At the r2SCAN on r2SCAN+rVV10 geometries level, a surface C atom (bonded to 2 H and O, and to O of the adsorbate; 0.1 Å below the adsorbate-free surface's top heavy atom) beside reacted atomic O (turned into OH (with H from the slab, on C)) on α-cristobalite-type SiO2(101) with a surface OCH3 concentration of 4.9 × 10¹⁸ m⁻² (θ = 0.61 nm⁻²) (remark: other products may be lower) shows a Bader charge of C (ground state) of 1.13 e and a Bader charge of C (with the core hole, counting its charge) of -0.01 e.
According to r2SCAN molecular dynamics, the recoil ejection of HfCl from the surface of aminated monoclinic HfO2(001), with 3.8 bridging NH2 and 3.8 bridging OH per nm², then modified (NH2 replaced by Cl: 0.9 per nm²) (17.14 eV of recoil energy imparted along the outward normal to the entire HfCl moiety, attached via 5 Hf–O bonds with its Hf lying 2.54 Å beneath the topmost atom, 1.06 nm² simulation cell, 0 K, single run) (remark: may be off, as the trajectory didn't conserve energy well) has a gain in potential energy (at 119.8 fs) of 9.92 eV, a gain in potential energy (at 142.3 fs) of 10.50 eV, a gain in potential energy (at 167.8 fs) of 10.90 eV, a gain in potential energy (at 194.8 fs) of 11.11 eV, a gain in potential energy (at 221.8 fs) of 11.62 eV and a gain in potential energy (at 251.8 fs) of 11.92 eV.